Simulation summary

r²SCAN+U shifted to the HSE06 gap gives BiCrO$_3$ (#15) an onset of direct absorption at 1 per μm of 3.50 eV, a theoretical onset above band gap of 0.59 eV, an onset of direct absorption at 10 per μm of 4.07 eV, a direct absorption at 589 nm of 0.00 per μm and an efficiency of an ideal solar cell 0.5 μm thick by direct absorption of 1.3 %.